We ran PET-OMat-S (machine-learned potential) on Na3CaYSe4 in P-43m (remark: without LO-TO splitting) and found that its ω_max(Γ) is 254 1/cm. We ran PET-OMat-S (machine-learned potential) on Ca2IrZnO6 in C2/m (remark: without LO-TO splitting) and found that its ω_max(Γ) is 706 1/cm. We ran MACE-MPA-0 (machine-learned potential) on KLaSiSe2S2 in P2_1 (remark: without LO-TO splitting) and found that its ω_max(Γ) is 499 1/cm. When SrNiGa6 in P4/mmm is calculated with MACE-MPA-0 (machine-learned potential) (remark: without LO-TO splitting), the ω_max(Γ) is 227 1/cm. When CsKAs3 in Fmmm is calculated with PET-MAD-S 1.6 (machine-learned potential) (remark: without LO-TO splitting), the ω_max(Γ) is 297 1/cm. We ran PBEsol on MnPt2Sn in Fm-3m (remark: without LO-TO splitting) and found that its ω_max(Γ) is 179 1/cm. We ran PBEsol on Ti2Cu3Ni in Cmmm (remark: without LO-TO splitting) and found that its ω_max(Γ) is 266 1/cm. We ran PBEsol on RhPt8 in I4/mmm (remark: without LO-TO splitting) and found that its ω_max(Γ) is 188 1/cm.